Within r2SCAN meta-GGA, a Zn atom (with a share of the trapped electrons; neighbours O at 1.96, 1.98 and 2.18 Å; nearest metal In at 2.78 Å; 4.15 Å from the defect) at interstitial H (charge -1; as a hydroxyl; nearest metals Zn at 2.4 Å, Ga at 2.5 Å, Ga at 2.7 Å, Zn at 2.9 Å and Zn at 2.9 Å) in amorphous InGaZnO4 (remark: not checked against measurements; a learned potential made the glass; it may ionize in a larger cell; metals trap two of the electrons, and in HSE06 such forms are almost never as stable as charge +1; without the cell's charged background, about 0.2 eV higher per unit of positive charge; with the core hole its sign may differ) is found to have an initial-state contribution to the Zn 1s binding energy shift from the average over Zn atoms in the defect-free film of 0.49 eV and an initial-state chemical shift of the Zn 1s XPS binding energy from the same atom's defect-free value of 0.23 eV.